Within r²SCAN, rhombohedral FeBiO3 (No. 161) (under uniaxial strain of -1% in the [0001] direction) (remark: without LO-TO splitting) is found to have a top zone-centre optical mode of 631 1/cm. In the lab, unstrained FeBiO3 (R3c) shows a highest zone-centre phonon of 598.84 cm⁻¹ (E mode, highest Raman-active mode).

trigonal MgPb2Se3 (No. 164) was studied in PBEsol (remark: without LO-TO splitting), where its top zone-centre optical mode equals 226 1/cm.

Ga5Al3N6As2 (P3m1) was studied in PBEsol (remark: without LO-TO splitting), where its top zone-centre optical mode equals 700 1/cm.

rhombohedral Al3Pt4La (No. 166) (biaxial ε_∥ = +0.75%, (11-20) plane) was studied in PBEsol (remark: without LO-TO splitting), where its top zone-centre optical mode equals 348 1/cm.

Within HSE06, InCrO2 (R-3m) (remark: without LO-TO splitting) is found to have a top zone-centre optical mode of 633 1/cm.

Within r²SCAN, trigonal AlB2P3 (No. 156) (at 8 gigapascals) (remark: without LO-TO splitting) is found to have a top zone-centre optical mode of 796 1/cm.

Within r²SCAN, tetragonal GaPt2TiSr (No. 119) (biaxial ε_∥ = -1.5%, (001) plane) (remark: without LO-TO splitting) is found to have a top zone-centre optical mode of 249 1/cm.

Within PBEsol, GaAlSb2 (R3m) (remark: without LO-TO splitting) is found to have a top zone-centre optical mode of 317 1/cm.